Calculated properties

We ran DFT-r2SCAN on Sn₄AuAg₃La₂ in P4̄m2, #115 and found that its La 5d PDOS per atom integrated over occupied states is 2.1, its normalized first moment of the occupied La 5d projected density of states about EF is -2.13 eV, its La 4f PDOS per atom integrated over occupied states is 0.2, its normalized first moment of the occupied La 4f projected density of states about EF is -1.40 eV, its Ag 4d PDOS per atom integrated over occupied states is 9.7 and its normalized first moment of the occupied Ag 4d projected density of states about EF is -5.41 eV. When NiSrN₃ in C2/m, #12 is calculated with DFT-r2SCAN, the Ni 3d PDOS per atom integrated over occupied states is 8.4, the barycentre of the filled part of the Ni 3d band referenced to the valence band edge Ev is -2.79 eV, the N 2p PDOS per atom integrated over occupied states is 3.5 and the barycentre of the filled part of the N 2p band referenced to the valence band edge Ev is -5.44 eV. When Ir₃Rh₂Y₂B₄ in Fmmm, #69 is calculated with DFT-r2SCAN, the Y 4d PDOS per atom integrated over occupied states is 1.9, the normalized first moment of the occupied Y 4d projected density of states about EF is -3.42 eV, the Rh 4d PDOS per atom integrated over occupied states is 8.1, the normalized first moment of the occupied Rh 4d projected density of states about EF is -4.31 eV, the Ir 5d PDOS per atom integrated over occupied states is 7.8 and the normalized first moment of the occupied Ir 5d projected density of states about EF is -4.06 eV. When Pt₂Sb in C2/m, #12 is calculated with DFT-r2SCAN, the Pt 5d PDOS per atom integrated over occupied states is 9.0, the normalized first moment of the occupied Pt 5d projected density of states about EF is -3.40 eV, the Sb 5s PDOS per atom integrated over occupied states is 1.7, the normalized first moment of the occupied Sb 5s projected density of states about EF is -9.94 eV, the Sb 5p PDOS per atom integrated over occupied states is 3.1 and the normalized first moment of the occupied Sb 5p projected density of states about EF is -4.55 eV. We ran r²SCAN+rVV10 on Bi₂CoY₆ in P6̄2m, #189 and found that its Bi 6p PDOS per atom integrated over occupied states is 3.8 and its normalized first moment of the occupied Bi 6p projected density of states about EF is -3.01 eV. When Ba₅Ge₂N₆ in C2/c, #15 is calculated with DFT-r2SCAN, the N 2p PDOS per atom integrated over occupied states is 4.5 and the barycentre of the filled part of the N 2p band referenced to the valence band edge Ev is -1.37 eV. When Al₃CrLa₃Ge₂ in P6̄2m, #189 is calculated with DFT-r2SCAN, the Al 3p PDOS per atom integrated over occupied states is 2.0, the normalized first moment of the occupied Al 3p projected density of states about EF is -2.69 eV, the Ge 4s PDOS per atom integrated over occupied states is 1.3, the normalized first moment of the occupied Ge 4s projected density of states about EF is -8.43 eV, the Ge 4p PDOS per atom integrated over occupied states is 2.9 and the normalized first moment of the occupied Ge 4p projected density of states about EF is -2.27 eV. When Y2CuAuSn2 in Pm is calculated with DFT-r2SCAN, the Sn 5s PDOS per atom integrated over occupied states is 1.4, the normalized first moment of the occupied Sn 5s projected density of states about EF is -7.68 eV, the Sn 5p PDOS per atom integrated over occupied states is 3.2 and the normalized first moment of the occupied Sn 5p projected density of states about EF is -2.44 eV. We ran DFT-r2SCAN on Sr2Pt3Zn4Ga in P-4m2 and found that its Pt 5d PDOS per atom integrated over occupied states is 9.4, its normalized first moment of the occupied Pt 5d projected density of states about EF is -3.03 eV, its Zn 3d PDOS per atom integrated over occupied states is 10, its normalized first moment of the occupied Zn 3d projected density of states about EF is -7.29 eV, its Ga 4s PDOS per atom integrated over occupied states is 1.6 and its normalized first moment of the occupied Ga 4s projected density of states about EF is -6.24 eV. We ran DFT-r2SCAN on Au₂Ag₃Sr₂ in C2/m, #12 and found that its Ag 4d PDOS per atom integrated over occupied states is 9.9, its normalized first moment of the occupied Ag 4d projected density of states about EF is -4.76 eV, its Au 5d PDOS per atom integrated over occupied states is 9.8 and its normalized first moment of the occupied Au 5d projected density of states about EF is -4.53 eV. When Rh2InGe in Pmmn is calculated with DFT-r2SCAN, the Rh 4d PDOS per atom integrated over occupied states is 8.4, the normalized first moment of the occupied Rh 4d projected density of states about EF is -2.44 eV, the In 5s PDOS per atom integrated over occupied states is 1.2, the normalized first moment of the occupied In 5s projected density of states about EF is -5.51 eV, the In 5p PDOS per atom integrated over occupied states is 1.8 and the normalized first moment of the occupied In 5p projected density of states about EF is -3.00 eV. We ran DFT-r2SCAN on CaCTeO₅ in Pbca, #61 and found that its O 2p PDOS per atom integrated over occupied states is 4.9 and its barycentre of the filled part of the O 2p band referenced to the valence band edge Ev is -2.83 eV. We ran r²SCAN+rVV10 on C₁₂H₂₂CdCl₂N₄S₂ in P1̄, #2 and found that its C 2p PDOS per atom integrated over occupied states is 2.8, its barycentre of the filled part of the C 2p band referenced to the valence band edge Ev is -4.70 eV, its S 3p PDOS per atom integrated over occupied states is 4.4, its barycentre of the filled part of the S 3p band referenced to the valence band edge Ev is -1.88 eV, its Cl 3p PDOS per atom integrated over occupied states is 5.7 and its barycentre of the filled part of the Cl 3p band referenced to the valence band edge Ev is -1.50 eV. We ran DFT-r2SCAN on Ga₂InCo in Cmcm, #63 and found that its Co 3d PDOS per atom integrated over occupied states is 8.0, its normalized first moment of the occupied Co 3d projected density of states about EF is -1.57 eV, its In 5s PDOS per atom integrated over occupied states is 1.1, its normalized first moment of the occupied In 5s projected density of states about EF is -5.26 eV, its In 5p PDOS per atom integrated over occupied states is 1.8 and its normalized first moment of the occupied In 5p projected density of states about EF is -4.28 eV. We ran r²SCAN+rVV10 on SrLiKBr₄ in P2₁/m, #11 and found that its K 3p PDOS per atom integrated over occupied states is 6.0, its barycentre of the filled part of the K 3p band referenced to the valence band edge Ev is -12.09 eV, its Br 4p PDOS per atom integrated over occupied states is 5.8 and its barycentre of the filled part of the Br 4p band referenced to the valence band edge Ev is -1.26 eV. When C₁₈H₂₈Cl₄N₄O₁₀S₂Zn in P1̄, #2 is calculated with r²SCAN+rVV10, the C 2p PDOS per atom integrated over occupied states is 2.7, the barycentre of the filled part of the C 2p band referenced to the valence band edge Ev is -5.06 eV, the O 2p PDOS per atom integrated over occupied states is 4.8, the barycentre of the filled part of the O 2p band referenced to the valence band edge Ev is -3.02 eV, the S 3p PDOS per atom integrated over occupied states is 1.5 and the barycentre of the filled part of the S 3p band referenced to the valence band edge Ev is -6.69 eV. When Ba2AlAsSe5 in Pnma is calculated with r²SCAN+rVV10, the Se 4p PDOS per atom integrated over occupied states is 4.9 and the barycentre of the filled part of the Se 4p band referenced to the valence band edge Ev is -1.56 eV. We ran DFT-r2SCAN on Na3Ag5F8 in R-3m and found that its Ag 4d PDOS per atom integrated over occupied states is 9.9, its barycentre of the filled part of the Ag 4d band referenced to the valence band edge Ev is -1.85 eV, its F 2p PDOS per atom integrated over occupied states is 5.7 and its barycentre of the filled part of the F 2p band referenced to the valence band edge Ev is -4.29 eV. When Mo₂V₆Nb in C2/m, #12 is calculated with DFT-r2SCAN, the Nb 4d PDOS per atom integrated over occupied states is 4.4, the normalized first moment of the occupied Nb 4d projected density of states about EF is -2.08 eV, the V 3d PDOS per atom integrated over occupied states is 3.9, the normalized first moment of the occupied V 3d projected density of states about EF is -1.42 eV, the Mo 4d PDOS per atom integrated over occupied states is 5.4 and the normalized first moment of the occupied Mo 4d projected density of states about EF is -2.20 eV. We ran r²SCAN+rVV10 on NiNbTeSe in Pmna, #53 and found that its Te 5p PDOS per atom integrated over occupied states is 4.1, its normalized first moment of the occupied Te 5p projected density of states about EF is -3.74 eV, its Se 4p PDOS per atom integrated over occupied states is 4.5 and its normalized first moment of the occupied Se 4p projected density of states about EF is -3.74 eV. We ran DFT-r2SCAN on Y3RuSn3 in C2/m and found that its Y 4d PDOS per atom integrated over occupied states is 2.0, its normalized first moment of the occupied Y 4d projected density of states about EF is -1.96 eV, its Ru 4d PDOS per atom integrated over occupied states is 7.6, its normalized first moment of the occupied Ru 4d projected density of states about EF is -1.77 eV, its Sn 5s PDOS per atom integrated over occupied states is 1.3 and its normalized first moment of the occupied Sn 5s projected density of states about EF is -7.76 eV. We ran DFT-r2SCAN on In₃IrY₈ in P6₃mc, #186 and found that its Y 4d PDOS per atom integrated over occupied states is 2.0, its normalized first moment of the occupied Y 4d projected density of states about EF is -1.66 eV, its Ir 5d PDOS per atom integrated over occupied states is 7.9, its normalized first moment of the occupied Ir 5d projected density of states about EF is -2.82 eV, its In 5s PDOS per atom integrated over occupied states is 1.2 and its normalized first moment of the occupied In 5s projected density of states about EF is -5.85 eV. When AlZnTi₆ in P4/mmm, #123 is calculated with DFT-r2SCAN, the Ti 3d PDOS per atom integrated over occupied states is 3.0, the normalized first moment of the occupied Ti 3d projected density of states about EF is -1.21 eV, the Zn 3d PDOS per atom integrated over occupied states is 9.9, the normalized first moment of the occupied Zn 3d projected density of states about EF is -7.01 eV, the Al 3p PDOS per atom integrated over occupied states is 2.7 and the normalized first moment of the occupied Al 3p projected density of states about EF is -2.42 eV. When InTlF₆ in P3̄1c, #163 is calculated with DFT-r2SCAN, the Tl 6s PDOS per atom integrated over occupied states is 0.6, the barycentre of the filled part of the Tl 6s band referenced to the valence band edge Ev is -4.40 eV, the Tl 6p PDOS per atom integrated over occupied states is 0.5, the barycentre of the filled part of the Tl 6p band referenced to the valence band edge Ev is -2.15 eV, the In 5s PDOS per atom integrated over occupied states is 0.4 and the barycentre of the filled part of the In 5s band referenced to the valence band edge Ev is -3.88 eV. When CuPt₂Ir in R3̄m, #166 is calculated with DFT-r2SCAN, the Ir 5d PDOS per atom integrated over occupied states is 7.9, the normalized first moment of the occupied Ir 5d projected density of states about EF is -3.50 eV, the Pt 5d PDOS per atom integrated over occupied states is 8.9, the normalized first moment of the occupied Pt 5d projected density of states about EF is -3.77 eV, the Cu 3d PDOS per atom integrated over occupied states is 9.7 and the normalized first moment of the occupied Cu 3d projected density of states about EF is -2.48 eV. We ran DFT-r2SCAN on TcRaF₆ in R3̄m, #166 and found that its Tc 4d PDOS per atom integrated over occupied states is 4.5, its barycentre of the filled part of the Tc 4d band referenced to the valence band edge Ev is -3.40 eV, its F 2p PDOS per atom integrated over occupied states is 5.6 and its barycentre of the filled part of the F 2p band referenced to the valence band edge Ev is -4.18 eV. When Pt₉PdRu₂ in P4/mmm, #123 is calculated with DFT-r2SCAN, the Ru 4d PDOS per atom integrated over occupied states is 7.0, the normalized first moment of the occupied Ru 4d projected density of states about EF is -3.15 eV, the Pd 4d PDOS per atom integrated over occupied states is 9.2, the normalized first moment of the occupied Pd 4d projected density of states about EF is -2.84 eV, the Pt 5d PDOS per atom integrated over occupied states is 8.9 and the normalized first moment of the occupied Pt 5d projected density of states about EF is -3.59 eV. We ran DFT-r2SCAN on Au₄CuBa₇ in Cm, #8 and found that its Ba 5p PDOS per atom integrated over occupied states is 6.0, its normalized first moment of the occupied Ba 5p projected density of states about EF is -14.43 eV, its Cu 3d PDOS per atom integrated over occupied states is 9.9, its normalized first moment of the occupied Cu 3d projected density of states about EF is -2.92 eV, its Au 5d PDOS per atom integrated over occupied states is 9.9 and its normalized first moment of the occupied Au 5d projected density of states about EF is -4.70 eV. When HgFr₂F₆ in Fm3̄m, #225 is calculated with DFT-r2SCAN, the Hg 5d PDOS per atom integrated over occupied states is 9.3, the barycentre of the filled part of the Hg 5d band referenced to the valence band edge Ev is -5.60 eV, the F 2p PDOS per atom integrated over occupied states is 5.6 and the barycentre of the filled part of the F 2p band referenced to the valence band edge Ev is -1.74 eV. We ran DFT-r2SCAN on Cu2Al2TeSe3 in C2 and found that its Cu 3d PDOS per atom integrated over occupied states is 9.8, its barycentre of the filled part of the Cu 3d band referenced to the valence band edge Ev is -1.70 eV, its Al 3p PDOS per atom integrated over occupied states is 1.7, its Te 5s PDOS per atom integrated over occupied states is 1.7, its barycentre of the filled part of the Te 5s band referenced to the valence band edge Ev is -11.72 eV and its Te 5p PDOS per atom integrated over occupied states is 4.6. When In₄PdLa in Cmcm, #63 is calculated with DFT-r2SCAN, the La 5d PDOS per atom integrated over occupied states is 2.2, the normalized first moment of the occupied La 5d projected density of states about EF is -2.28 eV, the La 4f PDOS per atom integrated over occupied states is 0.2, the normalized first moment of the occupied La 4f projected density of states about EF is -1.28 eV, the Pd 4d PDOS per atom integrated over occupied states is 9.3 and the normalized first moment of the occupied Pd 4d projected density of states about EF is -3.52 eV. We ran r²SCAN+rVV10 on In₂MgNaBr₅ in Cmc2₁, #36 and found that its In 5s PDOS per atom integrated over occupied states is 1.9, its barycentre of the filled part of the In 5s band referenced to the valence band edge Ev is -2.61 eV, its In 5p PDOS per atom integrated over occupied states is 0.9, its Br 4p PDOS per atom integrated over occupied states is 5.6 and its barycentre of the filled part of the Br 4p band referenced to the valence band edge Ev is -2.71 eV.